DFT results

## amorphous multicomponent oxide with In, Ga and Zn cations in a mole ratio of 2:3:1, H atom (of a hydroxyl; nearest O at 0.971 and 2.47 Å; its O has Ga at 2.18 Å (which has 5 O), In at 2.21 Å (6 O), In at 2.45 Å (4 O)) at interstitial H (charge -1; as a hydroxyl; nearest metals Ga at 2.5 Å, In at 2.7 Å, Ga at 2.9 Å, In at 2.9 Å and Ga at 3.1 Å)
HSE06 on r²SCAN geometries results
remark: such values missed their lab check, which had only other elements; a learned potential made the glass; metals trap two of the electrons, and in HSE06 such forms are almost never as stable as charge +1
quadrupole coupling C_Q of ²H: 0.293 MHz
field-gradient asymmetry η: 0.01